[MS0] trigonal TiSi₂NbC₄ (space group P3m1), point defect V_Ti⁰, 32-site supercell: density of states within about 0.4 eV of the Fermi energy = 0.320 states/eV per atom
[r²SCAN+D3(BJ)-ATM] orthorhombic Rh₂SrB₂ (space group Fddd), point defect O_B, on 1 of 12 sublattice sites: density of states within about 0.4 eV of the Fermi energy = 0.264 states/eV per atom
[r²SCAN+D3(BJ)-ATM+SOC] hexagonal Ru₁₂Mo₃W (space group P6̄m2): density of states within about 0.4 eV of the Fermi energy = 0.966 states/eV per atom
[DFT-r2SCAN] Mg2RhAl4Ge2 (space group C2/m), neutral Rh-on-Ge antisite, 36-atom cell: density of states within about 0.4 eV of the Fermi energy = 0.213 states/eV per atom
[HISS] tetragonal AlMoTa₂N₂ (space group P4/nmm), point defect Fe_Al, on 1 of 8 sublattice sites: density of states within about 0.4 eV of the Fermi energy = 0.193 states/eV per atom
[HISS] trigonal Pd₃HfTe₇Se (space group P3m1): density of states within about 0.4 eV of the Fermi energy = 0.322 states/eV per atom
[DFT (LDA)] rhombohedral Nb₃TiC₂N₂ (space group R3m): density of states within about 0.4 eV of the Fermi energy = 0.333 states/eV per atom
[DFT-PBEsol] tetragonal Zn₂AgMg (space group I4/mmm): density of states within about 0.4 eV of the Fermi energy = 0.262 states/eV per atom
[DFT-PBEsol] θ-TaN (space group P-6m2), Na substituting for Ta, 1 in 18: density of states within about 0.4 eV of the Fermi energy = 0.233 states/eV per atom
[DFT-HSE06] orthorhombic AlMn₄Ge (space group Pmc2₁), point defect Zn_Al, on 1 of 4 sublattice sites: density of states within about 0.4 eV of the Fermi energy = 0.355 states/eV per atom, spin polarisation near the Fermi level = -28.00 %, total spin moment ms of the cell = 64.58 μB, highest spin moment of any atom = 4.230 μB
[GAM] Ta3WMo8 (space group P1), V substituting for Mo (site 1 of 8), 1 in 16: density of states within about 0.4 eV of the Fermi energy = 0.512 states/eV per atom
[optB88-vdW] orthorhombic IrRu₅Ti₆ (space group Immm): density of states within about 0.4 eV of the Fermi energy = 0.561 states/eV per atom